Relaxed structures from a DFT study of an N vacancy near the interface of Si3N4 on the polar faces of Al0.25Ga0.75N

They can include metastable forms and reference structures, such as a clean host or a free molecule. Learned potentials proposed many of the starting structures, and made any amorphous part.

A periodic cell (Al40Ga110H42N291Si100, net moment 1 μB), relaxed in HSE06:
583
Lattice="11.0371 11.4701 0 -11.9201 11.4701 0 -0.3003 -0.2072 23.7841" pbc="T T T"
H -4.205 10.321 0.011
H 7.27 10.332 0.027
N 0.037 6.627 0.54
N -1.718 12.665 0.453
N 9.756 12.67 0.482
N -0.398 18.1 0.524
N -2.306 4.407 0.681
N -2.74 15.876 0.669
N 0.75 3.519 0.842
N 2.125 8.899 0.846
N -0.915 9.678 0.821
N -7.174 11.073 0.765
N 4.31 11.08 0.778
N -4.932 13.452 0.793
N 6.551 13.45 0.803
N -8.089 14.182 0.834
N 3.391 14.185 0.827
N 0.312 14.99 0.824
N -5.828 16.496 0.763
N 5.642 16.494 0.756
N 1.679 20.373 0.845
N -1.359 21.153 0.829
N -3.176 7.371 0.916
N -6.238 8.041 0.909
N 5.244 8.042 0.916
N -3.614 18.843 0.915
N 3.1 5.806 0.959
N -4.012 10.422 0.995
N 7.469 10.422 1.012
N -10.286 11.888 0.962
N 1.197 11.884 0.951
N 2.657 17.278 0.954
Ga -3.178 13.967 1.231
Ga 8.302 13.968 1.25
Ga -1.341 7.857 1.334
Al -2.23 10.968 1.304
Al 9.249 10.97 1.324
Al -0.037 13.146 1.345
Ga -1.78 19.328 1.33
Al 0.404 1.679 1.366
Ga -0.528 4.87 1.4
Ga -3.65 5.573 1.439
Ga 1.789 7.05 1.377
Al 0.838 10.189 1.42
Ga -5.384 11.748 1.418
Ga 6.098 11.748 1.436
Ga -8.558 12.362 1.437
Ga 2.921 12.364 1.437
Ga -6.234 14.663 1.397
Ga 5.246 14.661 1.399
Ga -0.965 16.342 1.385
Ga -4.084 17.043 1.437
Ga 1.345 18.523 1.371
Al 0.394 21.662 1.426
Ga 2.58 4.095 1.46
Al 4.763 6.268 1.454
Ga -4.494 8.633 1.537
Ga 6.988 8.631 1.548
Ga -7.58 9.33 1.494
Ga 3.901 9.33 1.498
Ga 2.137 15.567 1.451
Al 4.319 17.74 1.45
N -2.257 10.941 3.221
N 9.223 10.942 3.241
N -3.134 13.993 3.239
N 0.354 1.762 3.28
N -2.69 2.521 3.259
N -0.518 4.851 3.311
N -1.381 7.843 3.291
N 0.857 10.08 3.326
N -0.088 13.231 3.26
N -0.96 16.323 3.298
N -1.822 19.315 3.291
N 0.415 21.55 3.333
N 2.571 4.061 3.406
N -3.657 5.55 3.363
N -6.656 6.333 3.37
N 4.822 6.335 3.375
N 1.73 7.117 3.371
N -4.536 8.617 3.443
N -7.586 9.326 3.418
N 3.895 9.326 3.422
N -5.4 11.682 3.363
N 6.084 11.681 3.38
N -8.431 12.431 3.383
N 3.05 12.43 3.381
N -6.264 14.798 3.355
N 5.218 14.796 3.356
N 2.131 15.529 3.397
N -4.099 17.023 3.361
N 1.287 18.587 3.366
N 6.945 8.618 3.455
Al 3.038 5.835 3.926
Ga -0.939 9.653 3.922
Ga -10.236 11.922 3.92
Ga 1.24 11.923 3.909
Ga -1.83 12.719 3.924
Ga 9.653 12.717 3.948
Ga -4.928 13.49 3.923
Ga 6.554 13.489 3.935
Ga -2.722 15.761 3.944
Al 2.596 17.304 3.916
Ga -1.378 21.12 3.933
Ga 0.801 3.528 3.972
Ga -2.279 4.293 3.954
Ga -0.035 6.613 3.993
Ga -3.154 7.347 3.973
Al -6.267 8.084 4.011
Al 5.211 8.082 4.019
Al 2.135 8.858 3.998
Ga -4.033 10.44 3.959
Ga 7.45 10.438 3.978
Ga -7.139 11.149 4.033
Ga 4.342 11.147 4.037
Ga -8.021 14.232 3.992
Ga 3.458 14.231 3.985
Ga 0.357 14.997 3.953
Al -5.836 16.532 3.976
Al 5.643 16.531 3.974
Ga -0.479 18.082 3.988
Ga -3.594 18.815 3.979
Al 1.694 20.328 3.996
N 2.552 17.321 5.843
N -1.387 1.236 5.901
N 0.771 3.556 5.927
N -2.229 4.31 5.906
N -5.376 5.05 5.859
N 2.993 5.855 5.854
N -0.034 6.569 5.941
N -3.152 7.367 5.907
N -6.293 8.136 5.889
N 5.185 8.137 5.899
N -9.32 8.858 5.896
N 2.159 8.862 5.897
N -0.955 9.659 5.87
N -4.07 10.463 5.906
N 7.417 10.461 5.932
N -10.232 11.94 5.892
N 1.247 11.943 5.881
N -1.836 12.709 5.871
N -4.942 13.439 5.893
N 6.543 13.435 5.91
N -8.034 14.233 5.933
N 3.45 14.23 5.926
N 0.326 15.029 5.905
N -2.677 15.779 5.893
N -5.822 16.524 5.861
N -0.48 18.038 5.937
N -3.593 18.837 5.915
N -1.392 21.127 5.884
N -7.12 11.138 5.981
N 4.367 11.136 5.986
Ga -2.719 2.51 6.517
Ga 2.566 4.066 6.535
Al -0.497 4.816 6.531
Ga -3.61 5.569 6.498
Ga -6.711 6.329 6.512
Ga 4.766 6.33 6.529
Al 1.717 7.107 6.499
Ga -1.373 7.881 6.526
Ga 6.967 8.647 6.513
Ga -4.509 8.655 6.501
Al -7.59 9.374 6.521
Al 3.887 9.373 6.529
Ga -10.652 10.154 6.545
Ga 0.819 10.156 6.535
Ga -2.284 10.931 6.522
Ga 9.207 10.923 6.546
Al -5.382 11.694 6.527
Al 6.1 11.69 6.54
Ga -0.073 13.222 6.532
Ga -3.169 13.977 6.507
Ga -6.259 14.739 6.537
Ga 5.222 14.738 6.533
Ga 2.12 15.53 6.514
Al -0.948 16.281 6.515
Ga -4.056 17.034 6.5
Al 1.273 18.571 6.488
Ga -1.816 19.349 6.535
Ga 0.383 1.75 6.559
Ga -8.473 12.446 6.566
Ga 3.01 12.441 6.553
N -0.487 4.813 8.43
N -3.657 5.564 8.434
N 1.719 7.12 8.39
N -4.542 8.637 8.442
N -7.564 9.34 8.41
N 3.911 9.345 8.419
N -5.399 11.702 8.426
N -3.179 13.985 8.446
N -0.942 16.275 8.409
N -4.107 17.034 8.435
N 1.275 18.573 8.378
N 0.411 1.719 8.528
N -2.724 2.518 8.463
N 2.605 4.033 8.497
N -6.659 6.324 8.473
N 4.814 6.332 8.489
N -1.385 7.917 8.463
N 6.933 8.633 8.46
N -10.64 10.199 8.516
N 0.822 10.212 8.5
N -2.296 10.937 8.46
N 9.207 10.924 8.5
N 6.089 11.695 8.454
N -8.508 12.488 8.525
N 2.986 12.48 8.514
N -0.047 13.197 8.49
N -6.301 14.77 8.493
N 5.188 14.764 8.495
N 2.164 15.487 8.474
N -1.828 19.387 8.477
Ga -2.278 4.332 9.031
Al -5.376 5.047 9.048
Ga -0.041 6.632 9.043
Ga -3.174 7.376 9.015
Al -6.263 8.102 9.024
Ga -2.735 15.788 9.027
Ga -0.491 18.08 9.025
Ga -3.62 18.832 9.027
Ga -1.39 1.248 9.105
Ga 0.84 3.534 9.141
Ga 3.008 5.844 9.122
Al 5.204 8.105 9.054
Ga -9.33 8.866 9.105
Ga 2.135 8.89 9.116
Ga -4.068 10.427 9.086
Ga 7.424 10.409 9.082
Ga -7.177 11.149 9.066
Ga 4.298 11.134 9.082
Al 1.257 11.958 9.108
Ga -1.849 12.713 9.1
Ga -4.953 13.48 9.094
Ga 6.539 13.483 9.087
Al -8.032 14.246 9.113
Al 3.449 14.237 9.093
Ga 0.388 15.001 9.113
Al -5.828 16.516 9.066
Ga 2.572 17.294 9.084
Ga -0.962 9.715 9.155
Al -10.211 11.934 9.163
Ga -1.363 21.166 9.186
N -5.351 5.009 10.945
N -3.147 7.392 10.925
N -6.279 8.093 10.912
N 5.189 8.109 10.939
N -2.737 15.793 10.948
N -0.471 18.12 10.949
N -3.593 18.854 10.937
N -2.275 4.337 10.957
N -0.015 6.684 10.974
N -4.081 10.425 11.034
N -7.234 11.062 11.001
N 4.273 11.052 11.044
N 1.233 12.006 11
N -1.86 12.777 11.031
N 3.461 14.244 10.998
N -8.032 14.257 11.012
N -5.809 16.484 10.958
N 2.518 17.321 11.033
N -1.412 1.306 11.05
N 0.815 3.518 11.14
N 2.942 5.893 11.076
N -9.31 8.813 11.073
N 2.134 8.884 11.081
N -1.009 9.779 11.133
N 7.429 10.418 11.057
N -10.256 11.929 11.076
N -4.898 13.462 11.061
N 6.602 13.462 11.084
N 0.371 14.997 11.107
N -1.368 21.223 11.207
Ga -0.498 4.903 11.534
Ga -6.703 6.285 11.549
Ga 6.035 11.656 11.533
Ga -0.968 16.344 11.524
Al 0.354 1.723 11.647
Al -2.674 2.603 11.571
Ga -3.618 5.636 11.58
Ga 4.772 6.294 11.599
Ga -1.396 7.941 11.598
Ga -4.506 8.618 11.554
Ga 6.965 8.593 11.581
Al -7.561 9.28 11.595
Ga -5.473 11.651 11.611
Al -0.107 13.213 11.61
Al -3.141 14.048 11.569
Ga -6.262 14.708 11.644
Ga 5.22 14.714 11.612
Ga -4.072 17.085 11.6
Ga -1.835 19.37 11.609
Al 1.664 7.164 11.727
Al 3.879 9.247 11.696
Ga 9.144 11.029 11.723
Ga -8.468 12.448 11.711
Ga 3.004 12.447 11.674
Al 1.217 18.55 11.67
Ga 2.603 4.09 11.8
Ga 0.811 10.228 11.755
Ga -2.397 11.058 11.831
Ga 2.153 15.539 11.766
Ga -10.54 10.127 11.859
H 0.227 1.513 13.226
H -0.153 13.013 13.191
H -8.344 12.58 13.282
H 3.271 12.556 13.272
N -2.495 2.971 13.375
N -6.468 6.106 13.447
N -4.515 8.28 13.445
N -5.879 11.488 13.438
N -2.949 14.398 13.366
N -0.654 5.257 13.468
N -3.387 5.781 13.494
N 5.055 6.109 13.483
N -1.508 7.867 13.506
N 6.958 8.294 13.47
H 4.939 10.729 13.527
N 5.643 11.472 13.471
N -1.11 16.648 13.464
N -3.829 17.215 13.516
N 0.943 18.624 13.543
N -1.944 19.266 13.498
N 1.354 7.364 13.605
N -7.432 8.688 13.551
N 3.982 8.678 13.562
N 2.525 15.73 13.647
N 2.952 4.322 13.679
N -2.953 11.477 13.695
N 5.149 14.608 13.74
N -9.915 9.831 13.811
N 8.596 11.484 13.812
N -6.345 14.61 13.755
Si -2.296 4.595 13.93
H 0.011 4.595 13.896
H -7.221 9.626 13.932
H 6.122 14.872 13.929
Si -2.758 15.998 13.941
H -0.435 15.987 13.864
Si -3.099 7.427 14.002
Si -6.001 7.621 14.036
Si 5.407 7.682 14.045
H -5.373 14.87 13.955
Si -3.547 18.865 14.012
Si -0.227 6.912 14.139
Si -0.663 18.296 14.111
Si -7.353 16.144 14.234
Si 4.114 16.132 14.205
H 0.459 2.672 14.301
H 9.352 10.985 14.343
H 0.056 14.08 14.254
Si 1.932 19.816 14.308
Si -4.493 11.177 14.424
Si 2.499 8.363 14.467
Si -6.247 12.825 14.487
Si 5.169 12.887 14.528
Si -3.029 13.083 14.463
Si 8.451 13.215 14.542
Si 7.018 11.19 14.55
H -1.425 10.188 14.901
N 0.562 3.409 15.008
Si 1.178 10.332 15.047
N 0.17 14.766 15.014
Si 2.185 3.92 15.141
Si -10.576 10.611 15.107
N -4.61 12.84 15.147
N 6.847 12.867 15.081
Si 1.763 15.343 15.113
N 1.22 12.066 15.291
N -10.384 12.281 15.388
N -0.619 10.467 15.454
N -1.245 22.134 15.527
N -2.263 4.324 15.593
N -2.676 15.71 15.602
N -5.795 7.644 15.747
N -3.019 7.863 15.715
N -1.734 13.197 15.664
N -8.551 14.229 15.721
N 2.969 14.164 15.68
N -3.445 19.313 15.719
N -1.363 1.847 15.769
N 5.702 7.665 15.763
N -4.894 10.178 15.759
N 6.624 10.183 15.821
N 4.272 11.922 15.789
N -7.245 11.966 15.784
N -0.393 6.802 15.887
N 4.256 16.29 15.936
N -0.825 18.236 15.862
Si -0.848 3.471 16.027
N -8.678 8.037 16.002
Si -0.42 12.194 15.995
Si -1.267 14.83 16.004
N -7.219 16.321 15.969
Si -0.081 0.814 16.144
N 2.864 7.938 16.139
Si 2.626 12.6 16.128
Si -8.881 12.663 16.146
H -2.437 5.103 16.212
H -2.8 16.496 16.225
N 1.51 16.693 16.233
N 1.946 5.254 16.283
Si -4.458 8.6 16.277
Si 7.053 8.571 16.3
Si -7.111 7.929 16.737
N -10.199 10.019 16.741
Si -2.104 19.03 16.747
Si -1.692 7.567 16.76
Si 4.443 7.901 16.823
N 1.362 9.987 16.844
Si 5.3 10.845 16.819
Si -6.199 10.869 16.753
Si 4.1 14.804 16.835
H -5.498 13.541 16.928
Si -7.384 14.827 16.855
Si 0.494 5.759 17.023
H 6.018 13.554 16.968
Si 2.996 16.858 17.044
Si 0.049 17.184 16.987
Si 3.446 5.412 17.08
Si -0.811 21.664 17.143
Si -0.268 10.135 17.185
Si -8.97 9.161 17.434
N -7.237 9.577 17.36
N 4.284 9.56 17.425
N -0.832 15.637 17.441
N -0.412 4.219 17.476
Si 2.567 9.1 17.533
N -6.221 13.844 17.587
N 5.258 13.833 17.587
H -4.664 6.04 17.7
N -0.575 11.738 17.745
N 2.122 12.824 17.746
H -5.098 17.502 17.696
N -1.179 8.902 17.781
N -9.324 12.831 17.792
N -1.617 20.373 17.782
N -0.145 0.308 17.862
N -2.506 17.874 17.938
N 3.611 18.164 17.941
N -2.079 6.423 17.957
N 4.12 6.673 18.016
N -4.398 8.767 17.996
N 7.087 8.761 18.019
N -5.073 11.588 18.023
N 3.053 15.461 18.039
N 3.498 4.012 18.078
N 6.416 11.596 18.053
H -9.872 12.089 18.197
H 1.626 12.061 18.179
H -3.132 13.583 18.4
N 0.17 18.19 18.423
N 0.611 6.748 18.464
H 8.288 13.61 18.589
Si -3.979 17.441 18.649
Si -3.55 5.982 18.66
Si -4.109 10.36 18.716
Si 7.377 10.354 18.749
Si -9.242 14.203 18.803
Si 2.244 14.184 18.777
Si -1.41 3.885 18.914
N -2.249 13.655 18.899
Si -1.848 15.343 18.873
N -1.818 2.204 18.987
Si -6.007 12.745 19.002
Si 5.45 12.748 19.031
N -3.119 4.421 19.209
Si -0.906 6.508 19.24
N -9.37 8.836 19.172
N 2.156 8.806 19.249
Si -1.533 12.139 19.197
N -3.553 15.877 19.199
Si -1.34 17.961 19.221
Si -1.106 0.676 19.283
N -2.488 10.671 19.317
N 8.987 10.661 19.358
Si -1.374 9.29 19.483
Si -1.802 20.753 19.483
Si -4.973 8.125 19.559
Si 6.514 8.112 19.587
Si 4.296 6.255 19.72
Si 3.837 17.746 19.662
N 1.299 3.021 19.831
Si 1.612 7.241 19.828
N -6.937 11.402 19.805
N 4.549 11.379 19.823
N 0.898 14.489 19.824
Si 1.167 18.723 19.767
N -0.543 4.973 19.942
N 3.424 13.726 19.922
N -0.974 16.419 19.912
N -8.107 13.762 19.99
N 4.985 16.367 20.017
N -3.981 6.86 20.102
N -6.58 7.924 20.107
N -6.479 16.356 20.056
N 2.13 17.321 20.113
N -4.408 18.313 20.099
N 2.571 5.841 20.157
N -1.581 7.773 20.176
N 4.916 7.912 20.168
N 6.652 9.742 20.185
N -4.827 9.752 20.162
N -5.515 13.935 20.232
N 5.968 13.947 20.237
N -2.012 19.227 20.16
Si -4.369 4.048 20.302
Si -4.805 15.505 20.297
N -0.016 9.89 20.409
Si 1.734 10.047 20.446
Si -9.755 10.053 20.417
N -9.779 11.78 20.358
N 1.711 11.777 20.351
N -0.462 21.347 20.437
Si 1.128 4.643 20.483
Si 0.699 16.118 20.457
Si -6.691 9.741 20.642
Si -7.014 14.816 20.626
Si 4.457 14.828 20.601
Si 4.797 9.721 20.677
Si -8.146 12.196 20.651
Si 3.343 12.184 20.656
Si 1.132 1.59 20.911
H -0.374 10.718 20.903
N -0.924 12.407 20.945
Si 0.695 13.06 20.892
N -0.484 0.924 21.008
H -0.821 22.157 20.956
Si -2.789 7.37 21.323
Si -3.213 18.828 21.315
H -0.282 19.677 21.335
N 0.693 7.356 21.421
H 0.143 8.21 21.359
N 0.263 18.816 21.384
N -8.332 9.881 21.51
N 3.15 9.887 21.547
Si -4.214 10.087 21.762
Si 7.278 10.077 21.78
N -4.136 4.322 22.038
N -3.539 11.74 21.998
N 7.943 11.732 22.029
N -4.564 15.779 22.035
N 0.768 4.82 22.194
N -1.938 6.023 22.216
N -3.276 8.74 22.175
N 8.215 8.723 22.175
N -5.943 10.146 22.245
N 4.052 15.109 22.25
N 0.341 16.286 22.17
N -2.362 17.483 22.201
N 5.545 10.145 22.271
H -4.345 12.298 22.296
H 7.136 12.277 22.348
N -7.854 12.402 22.33
N 3.635 12.411 22.329
Si -2.103 12.716 22.349
N -7.405 15.1 22.278
Si -1.662 1.246 22.385
N 1.667 2.29 22.4
N -1.374 3.026 22.387
H -6.029 6.132 22.382
H 5.473 6.131 22.393
N 1.225 13.75 22.387
N -1.806 14.493 22.367
Si -0.173 6.229 22.507
Si -0.598 17.698 22.485
Si -2.525 4.398 22.693
Si -2.955 15.864 22.682
Si -7.425 10.821 22.8
Si 4.064 10.83 22.817
Si -6.151 16.21 22.792
Si 5.311 16.215 22.786
Si 0.366 3.339 22.904
Si -8.498 13.874 22.898
Si 2.977 13.876 22.894
Si -0.071 14.809 22.885
H 1.896 8.68 23.611
H -1.262 9.45 23.584
H 1.446 20.157 23.609
H -1.708 20.93 23.591
H -3.528 7.327 23.691
H -6.512 7.886 23.674
H 4.975 7.887 23.681
H -3.969 18.807 23.691
